First-principles data

Crystal	System	Method	Remark	Average interatomic distance in the bonds that stretch [Å]
α-cristobalite SiO2(101) with 4.9 single silanols per nm²	band of the O-H stretch of weakly hydrogen-bonded OH bonded to Si (the higher in wavenumber of 2 such; 2 modes per cell) at the reacting site after the step O-MoOCl3* + H → O-MoOCl2* + HCl (earlier: MoOCl4 binds at O-H and loses Cl as HCl), 1.6 nm² cell	rev-vdW-DF2	the product may have lower forms	0.977